Computed values

ordered Ba₀.₅Sr₀.₅O₂ [No. 31]
functional: DFT-r2SCAN
electron effective mass: 1.04 m₀

ordered Cs₀.₅Rb₀.₅GaS₂ [No. 5]
functional: PBE+D4
electron effective mass: 0.32 m₀

PbHg₂Zn₃Se₆ [No. 8]
functional: rev-vdW-DF2
electron effective mass: 0.27 m₀

ordered Mg₀.₂Cd₀.₆Hg₀.₂Te [No. 44]
functional: DFT-PBE
electron effective mass: 0.05 m₀

Sn2Si2SO7 [Cm]
functional: DFT-r2SCAN
electron effective mass: 0.33 m₀

HfZrSe4 [P21/m], sheet, 2 layers
functional: optB88-vdW
remark: doubtful
electron effective mass: 0.36 m₀

SnGeSi₄ [No. 2]
functional: DFT-r2SCAN
remark: doubtful
electron effective mass: 0.27 m₀

ordered TlAl₀.₅In₀.₅Se₂ [No. 121]
functional: LDA (VWN)
electron effective mass: 0.33 m₀

As₂S₃ [No. 2]
functional: DFT (LDA)
electron effective mass: 0.60 m₀

Li₉P₂N [No. 166]
functional: optB88-vdW
electron effective mass: 0.37 m₀

ordered Sc₀.₅In₀.₅N [No. 10]
functional: DFT-PBEsol
electron effective mass: 0.43 m₀

Sc4AlGaN6 [C2/m]
functional: DFT-PBEsol
electron effective mass: 0.34 m₀

BiSbTe₃ [No. 160], two-dimensional structure, 1 layer
functional: PBE+D3(BJ)
electron effective mass: 0.10 m₀

BiSb₅Se₂Te₇ [No. 8], two-dimensional structure, 1 layer
functional: r2SCAN+D3(BJ)
electron effective mass: 0.13 m₀

CdPTe₃ [No. 148]
functional: rev-vdW-DF2
electron effective mass: 0.15 m₀

AlInGaSe2S [Cm]
functional: PBE+D3(BJ)
electron effective mass: 0.19 m₀

ZnCd₂WN₄ [No. 7]
functional: DFT-PBEsol
electron effective mass: 0.74 m₀

ordered Ba₁.₅Sr₀.₅ZrO₄ [No. 38]
functional: DFT-r2SCAN
remark: doubtful
electron effective mass: 0.55 m₀

ordered H₂Mg₀.₅Cd₀.₅O₂ [No. 12], two-dimensional structure, 2 layers
functional: r2SCAN+D3(BJ)
electron effective mass: 0.47 m₀

ordered Cd₀.₅Mg₀.₅Se₀.₃₇₅Te₀.₆₂₅ [No. 6]
functional: DFT-PBEsol
electron effective mass: 0.13 m₀

ε-InSe, two-dimensional structure, 3 layers
functional: DFT (LDA)
electron effective mass: 0.13 m₀

Sn2Ge6TeSSe6 [Cm]
functional: DFT-PBE
remark: doubtful
electron effective mass: 0.50 m₀

YScTa₂O₈ [No. 3]
functional: DFT-PBE
remark: doubtful
electron effective mass: 1.79 m₀

RhTaO₄ [No. 109]
functional: DFT-PBE
remark: doubtful
electron effective mass: 3.98 m₀